PBEsol gives CuInGe2O6 (space group R3, #146) a density of states within about 0.4 eV of the Fermi energy of 0.668 states/eV per atom, a Hill shear modulus of 86.45 GPa, a Young's modulus E in the Hill approximation of 221.5 GPa, a C11 of 338.2 GPa, a C12 of 146.4 GPa and a C13 of 90.48 GPa.
HSEsol gives PtNiRu2 (space group P4/mmm) a density of states within about 0.4 eV of the Fermi energy of 0.977 states/eV per atom and a Γ-point frequency of the computational cell's topmost phonon branch of 255.0 cm^-1.
HSE06 predicts that Nb2VBi (space group P4/mmm) has a density of states within about 0.4 eV of the Fermi energy of 0.483 states/eV per atom and a Γ-point frequency of the computational cell's topmost phonon branch of 275.2 cm^-1.
rVV10 predicts that WHf3Se8 (space group P-6m2, #187) (keeping the WHf3S8 lattice) has a density of states within about 0.4 eV of the Fermi energy of 0.269 states/eV per atom.
r2SCAN predicts that half-Heusler YbPtSb (remark: doubtful) has a density of states within about 0.4 eV of the Fermi energy of 5.617 states/eV per atom.
PBEsol predicts that InGeSb (space group P213) (on the lattice of AuGeSb) has a density of states within about 0.4 eV of the Fermi energy of 0.501 states/eV per atom.
r²SCAN-L gives RuPb2 (space group I4/mcm, #140) (keeping the RuSn2 lattice) a density of states within about 0.4 eV of the Fermi energy of 0.719 states/eV per atom.
LDA predicts that A7 antimony (remark: doubtful) has a density of states within about 0.4 eV of the Fermi energy of 0.174 states/eV per atom.